formula & space group & case & theory & remark & vacuum work function [eV] \\
\hline
FeCo2Ni2 (110) surface & I4mm & thickness t = 3.5 Å & DFT-r2SCAN & - & 4.61 \\
Ta5Se2 & - & neutral vacancy on the tantalum sublattice (next to 14 Ta) in a sheet, cell size N_atoms = 28 & DFT-r2SCAN & - & 3.88 \\
YAg2Al (110) surface & Fm-3m & thickness t = 4.8 Å & r²SCAN+rVV10 & - & 3.53 \\
Ti2Ag3 (110) surface & P4/nmm & thickness t = 4.7 Å & DFT-r2SCAN & - & 4.22 \\
Hf4C2AsSe (11-20) surface & P-6m2 & thickness t = 5.1 Å & rev-vdW-DF2 & - & 3.96 \\
VMoP2 (10-10) surface & P-3m1 & thickness t = 8.1 Å & DFT-r2SCAN & - & 4.81 \\
Pd8Ga2Ge (010) surface & Immm & thickness t = 10.5 Å & DFT-PBEsol & - & 4.95 \\
HfTaSi & P4/nmm & (100) surface, 7.6 Å film & HISS & - & 4.31 \\
NbCuAl & I4mm & (100) surface, 7.2 Å film & DFT-r2SCAN & - & 3.91 \\
Ca2LaCu (110) surface & P4mm & thickness t = 7.6 Å & DFT (LDA) & - & 2.88 \\
MgLaAgIn (110) surface & F-43m & thickness t = 5.1 Å & optB86b-vdW & - & 3.46 \\
Nb4Mo (101) surface & I4/m & thickness t = 8.8 Å & HISS & - & 3.57 \\
AgCuGeSe3 (010) surface & Cc & thickness t = 6.0 Å & r²SCAN+D3(BJ) & - & 5.40 \\
NiFe & - & (110) film, about 10 Å thick ({110} on the underlying cubic axes), with Co for the outermost Fe & vdW-DF-cx & - & 4.09 \\
Rb3Na2AuSb2 (10-10) surface & R-3m & thickness t = 8.3 Å & HISS & - & 2.64 \\
TaNi4Ga & C2/m & (100) surface, 8.5 Å film & r²SCAN+rVV10 & - & 4.82 \\
Sc2NiAl4Si2 & - & (001) film, about 9 Å thick (on the ordered crystal's own axes), with Hf for the outermost Sc & TM & - & 3.54 \\
V11Mo (001) surface & Immm & thickness t = 6.3 Å & DFT (LDA) & - & 5.19 \\
Hf2Zr2N3 (110) surface & C2/m & thickness t = 9.2 Å & DFT-PBEsol & - & 3.44 \\
MoReS4 & - & neutral Mo vacancy (site 1 of 2) in a sheet, 36-atom cell & DFT (LDA) & doubtful: a missing or small moment may come from starting with too little spin, or none & 5.09 \\
La2Pd6P & - & thin film exposing the (0001) face, ca. 11 Å thick, in the ordered crystal's own setting, outermost Pd sites occupied by Ni & TASK & - & 3.24 \\
Y2PtIn & P4/mmm & (110) surface, 10.0 Å film & DFT-PBEsol & - & 3.42 \\
Rh3In4 & R-3m & (10-11) surface, 11.5 Å film & SCAN+rVV10 & - & 4.31 \\
Cu2I3 & Cc & (010) surface, 6.1 Å film & BEEF-vdW & - & 6.08 \\